Simulation summary

Calculations on an O vacancy with 2 neighboring O replaced by 2 N, near the a-SiO2/a-InGaZnO4 interface (depth in a-InGaZnO4 = 0.8 Å, relative to interface 1) with HSE06 (remark: one site in one model; a lower structure may be missing; includes a wider rearrangement of the stack; an unsure charge correction; not checked against measurements) yield a passivation reaction energy (negative if exothermic) exchanging atoms with N2 molecules and O2 molecules, Fermi level at mid-gap of amorphous InGaZnO4 of 7.19 eV.
With HISS, we obtain for an O vacancy with 2 neighboring O replaced by 2 N, near the a-Al2O3/a-InGaZnO4 interface (depth in a-InGaZnO4 = 0.2 Å, relative to interface 1) (remark: one site in one model; a lower structure may be missing; includes a wider rearrangement of the stack; an unsure charge correction; not checked against measurements) a passivation reaction energy (negative if exothermic) exchanging atoms with N2 molecules and O2 molecules, Fermi level at mid-gap of amorphous InGaZnO4 of 5.77 eV.
Calculations on an O vacancy with 2 neighboring O replaced by 2 N, near the a-Al2O3/a-InGa3Zn2O8 interface (depth in a-InGa3Zn2O8 = 0.3 Å, relative to interface 1) with HISS (remark: one site in one model; includes a wider rearrangement of the stack; a lower structure may be missing; the defect moves or rebonds away from this site; not checked against measurements) yield a passivation reaction energy (negative if exothermic) exchanging atoms with N2 molecules and O2 molecules, Fermi level at mid-gap of amorphous InGa3Zn2O8 of 8.15 eV.